Mo5SiB2 T2 phase was studied in DFT (r2SCAN), where its formation energy equals -0.42 eV per atom.
Within DFT (r2SCAN), ZnIr5Mg2B2 (No. 127) is found to have a formation energy of -0.51 eV per atom.
Within r²SCAN+D4, As4Se3 (R-3m) is found to have a formation energy of -0.06 eV per atom.
perovskite WLaN3 was studied in DFT (r2SCAN), where its formation energy equals -1.22 eV per atom.
Within r²SCAN+rVV10, Sr2GeSe4 (No. 11) is found to have a formation energy of -1.50 eV per atom.
Sc4PSe3 (No. 65) was studied in DFT (r2SCAN), where its formation energy equals -1.85 eV per atom.
Within DFT (r2SCAN), AlS (Pnnm) is found to have a formation energy of -0.97 eV per atom.
Within DFT (r2SCAN), V16OSe15 (No. 42) is found to have a formation energy of -1.07 eV per atom.
Within DFT (r2SCAN), AlMo2C MAX phase (No. 194) is found to have a formation energy of -0.17 eV per atom.
Within DFT (r2SCAN), La4C (No. 221) is found to have a formation energy of 0.04 eV per atom.
Within DFT-LDA, Zn3BeSe4 (P-43m) is found to have a formation energy of -0.69 eV per atom.
AlCo14 (No. 136) was studied in DFT (r2SCAN), where its formation energy equals 0.02 eV per atom.
Cu2Au5In (I4/mmm) was studied in DFT (r2SCAN), where its formation energy equals -0.06 eV per atom.
Within DFT (r2SCAN), Ru3SrO9 (No. 191) is found to have a formation energy of -1.26 eV per atom.
1T-PtSe2 (P-3m1) was studied in optB88-vdW, where its formation energy equals -0.38 eV per atom.
Hf4Co2Cd5 (P2/m) was studied in BEEF-vdW, where its formation energy equals -0.14 eV per atom.
CoMnGe4 (No. 87) was studied in DFT (r2SCAN), where its formation energy equals 0.04 eV per atom.
Within DFT (r2SCAN), Mo2Hg2O7 (No. 13) is found to have a formation energy of -1.63 eV per atom.
InCoLa4 (No. 12) was studied in r²SCAN+rVV10, where its formation energy equals -0.26 eV per atom.
Nb2Cu3O8 (No. 2) was studied in hybrid DFT (HSE06), where its formation energy equals -1.81 eV per atom.
AlCu16Y2 (No. 160) was studied in DFT (r2SCAN), where its formation energy equals -0.15 eV per atom.
Within r²SCAN+rVV10, Sc6IrO12 (R-3) is found to have a formation energy of -3.25 eV per atom.
SrBaO2 (No. 166) was studied in hybrid DFT (HSE06), where its formation energy equals -2.64 eV per atom.
Within r²SCANh, Ga7InAg8O16 (No. 12) is found to have a formation energy of -1.40 eV per atom.